First-principles data

amorphous 59SiO2·20.5Al2O3·20.5MgO; r2SCAN+rVV10 (remark: a learned potential made the glass; this method failed its lab check; its conductivities tend to be low); Allen–Feldman thermal conductivity κAF at T = 100 K 0.490 W/mK; Allen–Feldman thermal conductivity κAF at T = 150 K 0.715 W/mK; Allen–Feldman thermal conductivity κAF at T = 200 K 0.874 W/mK; Allen–Feldman thermal conductivity κAF at T = 250 K 0.989 W/mK; Allen–Feldman thermal conductivity κAF at T = 400 K 1.18 W/mK; Allen–Feldman thermal conductivity κAF at T = 500 K 1.25 W/mK
amorphous Sb60Se40; r2SCAN+rVV10 (remark: a learned potential made the glass; this method failed its lab check; its conductivities tend to be low); Allen–Feldman thermal conductivity κAF at T = 100 K 0.166 W/mK; Allen–Feldman thermal conductivity κAF at T = 150 K 0.175 W/mK; Allen–Feldman thermal conductivity κAF at T = 200 K 0.178 W/mK; Allen–Feldman thermal conductivity κAF at T = 250 K 0.180 W/mK; Allen–Feldman thermal conductivity κAF at T = 400 K 0.182 W/mK; Allen–Feldman thermal conductivity κAF at T = 500 K 0.182 W/mK
amorphous 51.9SnO2·23.5Ga2O3·24.7ZnO; r2SCAN+rVV10 (remark: a learned potential made the glass; this method failed its lab check; its conductivities tend to be low); Allen–Feldman thermal conductivity κAF at T = 100 K 0.454 W/mK; Allen–Feldman thermal conductivity κAF at T = 150 K 0.607 W/mK; Allen–Feldman thermal conductivity κAF at T = 200 K 0.712 W/mK; Allen–Feldman thermal conductivity κAF at T = 250 K 0.784 W/mK; Allen–Feldman thermal conductivity κAF at T = 400 K 0.898 W/mK; Allen–Feldman thermal conductivity κAF at T = 500 K 0.933 W/mK
amorphous In68Sn26W6 oxide; r2SCAN+rVV10 (remark: a learned potential made the glass; this method failed its lab check; its conductivities tend to be low); Allen–Feldman thermal conductivity κAF at T = 100 K 0.426 W/mK; Allen–Feldman thermal conductivity κAF at T = 150 K 0.560 W/mK; Allen–Feldman thermal conductivity κAF at T = 200 K 0.653 W/mK; Allen–Feldman thermal conductivity κAF at T = 250 K 0.718 W/mK; Allen–Feldman thermal conductivity κAF at T = 400 K 0.817 W/mK; Allen–Feldman thermal conductivity κAF at T = 500 K 0.846 W/mK
amorphous Si0.63Y0.37O1.064N0.501; r2SCAN+rVV10 (remark: a learned potential made the glass; this method failed its lab check; its conductivities tend to be low); Allen–Feldman thermal conductivity κAF at T = 100 K 0.391 W/mK; Allen–Feldman thermal conductivity κAF at T = 150 K 0.547 W/mK; Allen–Feldman thermal conductivity κAF at T = 200 K 0.657 W/mK; Allen–Feldman thermal conductivity κAF at T = 250 K 0.738 W/mK; Allen–Feldman thermal conductivity κAF at T = 400 K 0.881 W/mK; Allen–Feldman thermal conductivity κAF at T = 500 K 0.931 W/mK
amorphous Ge32Sb15Te53; r2SCAN+rVV10 (remark: a learned potential made the glass; this method failed its lab check; its conductivities tend to be low); Allen–Feldman thermal conductivity κAF at T = 100 K 0.155 W/mK; Allen–Feldman thermal conductivity κAF at T = 150 K 0.162 W/mK; Allen–Feldman thermal conductivity κAF at T = 200 K 0.165 W/mK; Allen–Feldman thermal conductivity κAF at T = 250 K 0.166 W/mK; Allen–Feldman thermal conductivity κAF at T = 400 K 0.167 W/mK; Allen–Feldman thermal conductivity κAF at T = 500 K 0.168 W/mK
amorphous 82HfO2·18SiO2; r2SCAN+rVV10 (remark: a learned potential made the glass; this method failed its lab check; its conductivities tend to be low); Allen–Feldman thermal conductivity κAF at T = 100 K 0.373 W/mK; Allen–Feldman thermal conductivity κAF at T = 150 K 0.511 W/mK; Allen–Feldman thermal conductivity κAF at T = 200 K 0.616 W/mK; Allen–Feldman thermal conductivity κAF at T = 250 K 0.694 W/mK; Allen–Feldman thermal conductivity κAF at T = 400 K 0.824 W/mK; Allen–Feldman thermal conductivity κAF at T = 500 K 0.865 W/mK
amorphous Ge13As35Se52; r2SCAN+rVV10 (remark: a learned potential made the glass; this method failed its lab check; its conductivities tend to be low); Allen–Feldman thermal conductivity κAF at T = 600 K 0.143 W/mK
amorphous 43.9Al2O3·25.9HfO2·20.1SiO2·10.1ZrO2; r2SCAN+rVV10 (remark: a learned potential made the glass; this method failed its lab check; its conductivities tend to be low); Allen–Feldman thermal conductivity κAF at T = 600 K 1.30 W/mK
amorphous 74.2SnO2·25.8In2O3; r2SCAN+rVV10 (remark: a learned potential made the glass; this method failed its lab check; its conductivities tend to be low); Allen–Feldman thermal conductivity κAF at T = 100 K 0.433 W/mK; Allen–Feldman thermal conductivity κAF at T = 150 K 0.572 W/mK; Allen–Feldman thermal conductivity κAF at T = 200 K 0.670 W/mK; Allen–Feldman thermal conductivity κAF at T = 250 K 0.738 W/mK; Allen–Feldman thermal conductivity κAF at T = 400 K 0.845 W/mK; Allen–Feldman thermal conductivity κAF at T = 500 K 0.876 W/mK
amorphous Ga8Ge26Te66; r2SCAN+rVV10 (remark: a learned potential made the glass; this method failed its lab check; its conductivities tend to be low); Allen–Feldman thermal conductivity κAF at T = 600 K 0.132 W/mK
amorphous Ge14.29Sb28.57Te57.14; r2SCAN+rVV10 (remark: a learned potential made the glass; this method failed its lab check; its conductivities tend to be low); Allen–Feldman thermal conductivity κAF at T = 600 K 0.168 W/mK
amorphous 53SiO2·47MgO; r2SCAN+rVV10 (remark: a learned potential made the glass; this method failed its lab check; its conductivities tend to be low); Allen–Feldman thermal conductivity κAF at T = 100 K 0.503 W/mK; Allen–Feldman thermal conductivity κAF at T = 150 K 0.730 W/mK; Allen–Feldman thermal conductivity κAF at T = 200 K 0.886 W/mK; Allen–Feldman thermal conductivity κAF at T = 250 K 0.995 W/mK; Allen–Feldman thermal conductivity κAF at T = 400 K 1.17 W/mK; Allen–Feldman thermal conductivity κAF at T = 500 K 1.23 W/mK
amorphous Ge46In16Se38; r2SCAN+rVV10 (remark: a learned potential made the glass; this method failed its lab check; its conductivities tend to be low); Allen–Feldman thermal conductivity κAF at T = 100 K 0.205 W/mK; Allen–Feldman thermal conductivity κAF at T = 150 K 0.222 W/mK; Allen–Feldman thermal conductivity κAF at T = 200 K 0.229 W/mK; Allen–Feldman thermal conductivity κAF at T = 250 K 0.233 W/mK; Allen–Feldman thermal conductivity κAF at T = 400 K 0.237 W/mK; Allen–Feldman thermal conductivity κAF at T = 500 K 0.238 W/mK
amorphous Ge46As5Sb19Te30; r2SCAN+rVV10 (remark: a learned potential made the glass; this method failed its lab check; its conductivities tend to be low); Allen–Feldman thermal conductivity κAF at T = 100 K 0.157 W/mK; Allen–Feldman thermal conductivity κAF at T = 150 K 0.165 W/mK; Allen–Feldman thermal conductivity κAF at T = 200 K 0.169 W/mK; Allen–Feldman thermal conductivity κAF at T = 250 K 0.170 W/mK; Allen–Feldman thermal conductivity κAF at T = 400 K 0.172 W/mK; Allen–Feldman thermal conductivity κAF at T = 500 K 0.173 W/mK
amorphous Zr0.67Al0.33O0.752N0.722; r2SCAN+rVV10 (remark: a learned potential made the glass; this method failed its lab check; its conductivities tend to be low); Allen–Feldman thermal conductivity κAF at T = 600 K 1.17 W/mK
amorphous 56SnO2·29.7ZnO·14.3In2O3; r2SCAN+rVV10 (remark: a learned potential made the glass; this method failed its lab check; its conductivities tend to be low); Allen–Feldman thermal conductivity κAF at T = 600 K 0.890 W/mK
amorphous La73Y18Ba9 oxide; r2SCAN+rVV10 (remark: a learned potential made the glass; this method failed its lab check; its conductivities tend to be low); Allen–Feldman thermal conductivity κAF at T = 100 K 0.427 W/mK; Allen–Feldman thermal conductivity κAF at T = 150 K 0.549 W/mK; Allen–Feldman thermal conductivity κAF at T = 200 K 0.623 W/mK; Allen–Feldman thermal conductivity κAF at T = 250 K 0.669 W/mK; Allen–Feldman thermal conductivity κAF at T = 400 K 0.732 W/mK; Allen–Feldman thermal conductivity κAF at T = 500 K 0.750 W/mK
amorphous Ge5As36Se59; r2SCAN+rVV10 (remark: a learned potential made the glass; this method failed its lab check; its conductivities tend to be low); Allen–Feldman thermal conductivity κAF at T = 100 K 0.128 W/mK; Allen–Feldman thermal conductivity κAF at T = 150 K 0.137 W/mK; Allen–Feldman thermal conductivity κAF at T = 200 K 0.141 W/mK; Allen–Feldman thermal conductivity κAF at T = 250 K 0.143 W/mK; Allen–Feldman thermal conductivity κAF at T = 400 K 0.145 W/mK; Allen–Feldman thermal conductivity κAF at T = 500 K 0.146 W/mK
amorphous Hf0.74Y0.15Si0.11O1.4N0.35; r2SCAN+rVV10 (remark: a learned potential made the glass; this method failed its lab check; its conductivities tend to be low); Allen–Feldman thermal conductivity κAF at T = 100 K 0.393 W/mK; Allen–Feldman thermal conductivity κAF at T = 150 K 0.532 W/mK; Allen–Feldman thermal conductivity κAF at T = 200 K 0.636 W/mK; Allen–Feldman thermal conductivity κAF at T = 250 K 0.712 W/mK; Allen–Feldman thermal conductivity κAF at T = 400 K 0.836 W/mK; Allen–Feldman thermal conductivity κAF at T = 500 K 0.874 W/mK
amorphous 76.3SiO2·16.1GeO2·7.5Al2O3; r2SCAN+rVV10 (remark: a learned potential made the glass; this method failed its lab check; its conductivities tend to be low); Allen–Feldman thermal conductivity κAF at T = 600 K 0.966 W/mK
amorphous Hf53Al47 oxynitride with 20% N; r2SCAN+rVV10 (remark: a learned potential made the glass; this method failed its lab check; its conductivities tend to be low); Allen–Feldman thermal conductivity κAF at T = 600 K 1.04 W/mK
amorphous In20Ge17Te63; r2SCAN+rVV10 (remark: a learned potential made the glass; this method failed its lab check; its conductivities tend to be low); Allen–Feldman thermal conductivity κAF at T = 600 K 0.139 W/mK
amorphous As28Sb36Se36; r2SCAN+rVV10 (remark: a learned potential made the glass; this method failed its lab check; its conductivities tend to be low); Allen–Feldman thermal conductivity κAF at T = 100 K 0.151 W/mK; Allen–Feldman thermal conductivity κAF at T = 150 K 0.160 W/mK; Allen–Feldman thermal conductivity κAF at T = 200 K 0.164 W/mK; Allen–Feldman thermal conductivity κAF at T = 250 K 0.166 W/mK; Allen–Feldman thermal conductivity κAF at T = 400 K 0.168 W/mK; Allen–Feldman thermal conductivity κAF at T = 500 K 0.168 W/mK
amorphous Ge34Te53Se13; r2SCAN+rVV10 (remark: a learned potential made the glass; this method failed its lab check; its conductivities tend to be low); Allen–Feldman thermal conductivity κAF at T = 600 K 0.141 W/mK
amorphous Si13C43N15H29 (1.940 g/cc); r2SCAN+rVV10 (remark: a learned potential made the glass; this method failed its lab check; its conductivities tend to be low); Allen–Feldman thermal conductivity κAF at T = 100 K 0.341 W/mK; Allen–Feldman thermal conductivity κAF at T = 150 K 0.512 W/mK; Allen–Feldman thermal conductivity κAF at T = 200 K 0.644 W/mK; Allen–Feldman thermal conductivity κAF at T = 250 K 0.746 W/mK; Allen–Feldman thermal conductivity κAF at T = 400 K 0.930 W/mK; Allen–Feldman thermal conductivity κAF at T = 500 K 0.997 W/mK
amorphous B70H30 (at.%, 2.133 g/cc); r2SCAN+rVV10 (remark: a learned potential made the glass; the glass is under strong stress; the alloy has partly unmixed; this method failed its lab check; its conductivities tend to be low); Allen–Feldman thermal conductivity κAF at T = 100 K 0.382 W/mK; Allen–Feldman thermal conductivity κAF at T = 150 K 0.609 W/mK; Allen–Feldman thermal conductivity κAF at T = 200 K 0.812 W/mK; Allen–Feldman thermal conductivity κAF at T = 250 K 0.986 W/mK; Allen–Feldman thermal conductivity κAF at T = 400 K 1.34 W/mK; Allen–Feldman thermal conductivity κAF at T = 500 K 1.47 W/mK
amorphous Zr0.76Si0.24O1.172N0.552; r2SCAN+rVV10 (remark: a learned potential made the glass; this method failed its lab check; its conductivities tend to be low); Allen–Feldman thermal conductivity κAF at T = 600 K 1.12 W/mK
amorphous 93SiO2·7ZrO2; r2SCAN+rVV10 (remark: a learned potential made the glass; this method failed its lab check; its conductivities tend to be low); Allen–Feldman thermal conductivity κAF at T = 600 K 1.05 W/mK
amorphous As7Ge7Te63S23; r2SCAN+rVV10 (remark: a learned potential made the glass; the alloy has partly unmixed; this method failed its lab check; its conductivities tend to be low); Allen–Feldman thermal conductivity κAF at T = 600 K 0.141 W/mK
amorphous 87.6ZnO·6.7Ga2O3·5.6Al2O3; r2SCAN+rVV10 (remark: a learned potential made the glass; this method failed its lab check; its conductivities tend to be low); Allen–Feldman thermal conductivity κAF at T = 100 K 0.460 W/mK; Allen–Feldman thermal conductivity κAF at T = 150 K 0.583 W/mK; Allen–Feldman thermal conductivity κAF at T = 200 K 0.664 W/mK; Allen–Feldman thermal conductivity κAF at T = 250 K 0.718 W/mK; Allen–Feldman thermal conductivity κAF at T = 400 K 0.801 W/mK; Allen–Feldman thermal conductivity κAF at T = 500 K 0.825 W/mK
amorphous Ge13Si32Te55; r2SCAN+rVV10 (remark: a learned potential made the glass; this method failed its lab check; its conductivities tend to be low); Allen–Feldman thermal conductivity κAF at T = 100 K 0.120 W/mK; Allen–Feldman thermal conductivity κAF at T = 150 K 0.126 W/mK; Allen–Feldman thermal conductivity κAF at T = 200 K 0.129 W/mK; Allen–Feldman thermal conductivity κAF at T = 250 K 0.131 W/mK; Allen–Feldman thermal conductivity κAF at T = 400 K 0.133 W/mK; Allen–Feldman thermal conductivity κAF at T = 500 K 0.133 W/mK